Calculated properties

1. Ga6NAs5 in P3m1: PBEsol V/N 20.8 A^3/atom
2. N₄Si₂Zr in Pm, under uniaxial strain of -3.6% in the [010] direction: GFN1-xTB (tight binding) V/N 12.5 A^3/atom